HfSe2 [R-3m], no spin by r2SCAN+rVV10 -> D_calc 7.20 g cm⁻³, cohesion energy 5.57 eV/atom; vs experimental value: HfSe2 (P-3m1): density = 7.46 g/cm³